crystal	space group	theory	result
Br1 Lu1 Te1	Pmmn	r²SCAN+rVV10 shifted to the HSE06 gap	index of refraction along a at a wavelength of 589 nm 2.63; refractive index at 589 nm for light polarized along b 2.88; n$_c$(589 nm) 2.40
AcCl$_3$ (actinium chloride)	P6$_3$/m	r²SCAN+rVV10 shifted to the HSE06 gap	n$_{⊥c}$ (λ = 589 nm) 1.85; n$_c$(589 nm) 1.88
Ba2ScMoO6	P42/mnm	r²SCAN+U shifted to the HSE06 gap	n$_{⊥c}$ (λ = 589 nm) 1.85; n$_c$(589 nm) 1.28
Ra3CdSi2O8	P-3m1	r²SCAN shifted to the HSE06 gap	n$_{⊥c}$ (λ = 589 nm) 1.83; n$_c$(589 nm) 1.86
Cl6 Cu1 Mn1	C2/m	r²SCAN+U+rVV10 shifted to the HSE06 gap	principal refractive index at 589 nm (15° from a) 2.34; refractive index at 589 nm for light polarized along b 2.37; index of refraction at 589 nm for light polarized 23° from the c-axis 2.83
Au1 Sr1 Te3 Y1	Cmcm	r²SCAN+rVV10 shifted to the HSE06 gap	index of refraction along a at a wavelength of 589 nm 3.45; refractive index at 589 nm for light polarized along b 3.52; n$_c$(589 nm) 3.55
SrO$_2$ (strontium peroxide)	Immm	r²SCAN shifted to the HSE06 gap	index of refraction along a at a wavelength of 589 nm 1.64; refractive index at 589 nm for light polarized along b 1.82; n$_c$(589 nm) 1.66
F7 Li4 Ti1	Imm2	r²SCAN+U shifted to the HSE06 gap	index of refraction along a at a wavelength of 589 nm 1.39; refractive index at 589 nm for light polarized along b 1.39; n$_c$(589 nm) 1.38
O8 Ta1 Te2 Y1	Cmce	r²SCAN shifted to the HSE06 gap	index of refraction along a at a wavelength of 589 nm 2.21; refractive index at 589 nm for light polarized along b 2.11; n$_c$(589 nm) 2.07
CaPdF6	P-31c	r²SCAN shifted to the HSE06 gap	n$_{⊥c}$ (λ = 589 nm) 1.67; n$_c$(589 nm) 1.69
Fr4MnSb2Cl12	R-3m	r²SCAN+U+rVV10 shifted to the HSE06 gap	n$_{⊥c}$ (λ = 589 nm) 1.98; n$_c$(589 nm) 1.97
Cu1 F4 Ni1	Pc	r²SCAN+U shifted to the HSE06 gap	index of refraction at 589 nm for light polarized 36° from the c-axis 1.55; refractive index at 589 nm for light polarized along b 1.56; principal refractive index at 589 nm (40° from a) 1.59
C4 Co1 Cs1 O4	I-4	r²SCAN shifted to the HSE06 gap	n$_{⊥c}$ (λ = 589 nm) 1.83; n$_c$(589 nm) 1.87
Bi2 F1 In1 S4	C2/m	r²SCAN shifted to the HSE06 gap	index of refraction at 589 nm for light polarized 55° from the c-axis 2.79; principal refractive index at 589 nm (19° from a) 3.11; refractive index at 589 nm for light polarized along b 3.16
C$_{10}$H$_{20}$MnO$_{12}$	P-1	r²SCAN+U+rVV10 shifted to the HSE06 gap	principal refractive index at 589 nm (50° from a) 1.52; index of refraction at 589 nm for light polarized 31° from the c-axis 1.72; principal refractive index at 589 nm (33° from b) 1.76
Ce1 Na2 Pm1 S4	P2/m	r²SCAN shifted to the HSE06 gap	RI (589 nm, ⊥ bc plane) 2.05; refractive index at 589 nm for light polarized along b 2.17; n$_c$(589 nm) 2.17
Be2 Cu1 Ga1 Se4	I-42m	r²SCAN shifted to the HSE06 gap	n$_{⊥c}$ (λ = 589 nm) 2.70; n$_c$(589 nm) 2.71
K2UCl8	C2/m	r²SCAN+rVV10 shifted to the HSE06 gap	refractive index at 589 nm for light polarized along b 1.63; principal refractive index at 589 nm (5° from a) 1.71; refractive index (589 nm, nearly ⊥ ab plane) 2.04
Co1 F5 Sc1	C2/c	r²SCAN+U shifted to the HSE06 gap	index of refraction at 589 nm for light polarized 4° from the c-axis 1.48; refractive index at 589 nm for light polarized along b 1.53; refractive index (589 nm, nearly ⊥ bc plane) 1.54
Ho2UN4	Pbam	r²SCAN shifted to the HSE06 gap	index of refraction along a at a wavelength of 589 nm 2.93; refractive index at 589 nm for light polarized along b 2.97; n$_c$(589 nm) 2.88
Ag2 Cl6 Cs1 In1	R3	r²SCAN+rVV10 shifted to the HSE06 gap	n$_{⊥c}$ (λ = 589 nm) 1.89; n$_c$(589 nm) 1.90
FrLi2Bi	Pmmn	r²SCAN+rVV10 shifted to the HSE06 gap	index of refraction along a at a wavelength of 589 nm 3.49; refractive index at 589 nm for light polarized along b 3.22; n$_c$(589 nm) 2.95
Ir1 K4 Rh3 S8	R-3m	r²SCAN shifted to the HSE06 gap	n$_{⊥c}$ (λ = 589 nm) 3.51; n$_c$(589 nm) 2.73
Li3 Mg1 Ni3 O8	P1	r²SCAN+U shifted to the HSE06 gap	refractive index at 589 nm nearly normal to the ac plane 2.47; refractive index (589 nm, nearly ⊥ ab plane) 2.84; principal refractive index at 589 nm (3° from a) 2.89